formula & space group & case & theory & substitution energy [eV] \\
\hline
BaLaPd$_2$Ga$_2$ & No. 164 & substitutional cobalt impurity at the palladium site (CoPd), site fraction 1/8 & PBEsol & 1.35 \\
ordered Sn$_{0.4}$Ge$_{0.6}$ & No. 5 & substitutional antimony impurity at the tin site (SbSn) (next to 2 Ge and 2 Sn), site fraction 1/12 & HSE06 & 0.62 \\